Calculated properties

- TaS4 in P4/mcc: r²SCAN bulk modulus B0 78 GPa
- AlBN2 in P3m1, at 4 GPa: HSE06 computed band gap 5.64 eV
- GaAlAsSb in Pmc2_1, (100) biaxial strain, ε = +1%: r²SCAN cell volume per atom 26.3 Å^3/atom
- VWSi2C4 in P3m1: PBEsol bulk modulus B0 230 GPa